Simulation summary

SnSeS [P3m1] by r²SCAN+rVV10 => r2SCAN phonon thermal conductivity in the a direction at 300 K from Boltzmann transport theory 11.94 W/m·K, r2SCAN lattice thermal conductivity κ$_{L}$ in the b direction at 300 K from the phonon Boltzmann equation 11.94 W/m·K, c-axis κ$_{lat}$ at 300 K from first-principles Boltzmann transport (r²SCAN) 1.85 W/m·K, phonon MFP at 50% of cumulative κ$_{L}$ at 300 K from the Boltzmann transport equation with r2SCAN 54.1 nm, average lattice thermal conductivity κ$_{L}$ at 300 K without isotope scattering (Boltzmann transport equation, r2SCAN) 8.71 W/m·K, four-phonon contribution to the total scattering rate of heat-carrying phonons at 300 K (BTE, r2SCAN) 4.8 %
Al$_{2}$SiTe [I$\bar{4}$2d], temperature: 900, bands: hse06, doping: 19 by Boltzmann transport at a constant relaxation time (r²SCAN's bands fitted to HSE06's, with spin-orbit coupling) => S (n$_{e}$ = 10¹⁹ cm⁻³, T = 900 K, constant τ) -434 μV K⁻¹, m*$_{cond}$ (10¹⁹ electrons/cm³, 900 K) 0.45 m₀, n-type complexity factor N$_{v}$*K* at 900 K and n = 10¹⁹ cm⁻³ 3.2, power factor S²σ at optimal electron doping at 900 K for a relaxation time of 10 fs 47.2 μW/(cm K²), (S²σ)_max for electron doping along the highest-PF axis (CRTA, τ = 10 fs, T = 900 K) 58.4 μW/(cm K²), n-type power factor anisotropy at 900 K (best-axis peak over worst-axis value at the same doping) 2.3
Cu$_{2}$MgIn$_{2}$S$_{5}$(30$\bar{1}$) surface [C2] by r2SCAN => E$_{surf}$ 0.59 J/m²
CuCd$_{2}$GaTe$_{4}$ [I$\bar{4}$2m] by Boltzmann equation in r²SCAN+rVV10 => off-diagonal share of the lattice thermal conductivity at 300 K from r2SCAN Boltzmann transport 2.35 %, lattice thermal conductivity anisotropy ratio κ$_{max}$/κ$_{min}$ at 300 K (BTE, r2SCAN) 1.19, smallest eigenvalue of the κ$_{L}$ tensor at 300 K (r2SCAN-BTE) 3.82 W/m·K, average frequency-normalised phonon linewidth at 300 K (Boltzmann transport, r2SCAN) 1.84 %, directionally averaged lattice thermal conductivity κ$_{L}$ at 300 K from the r2SCAN phonon BTE 4.32 W/m·K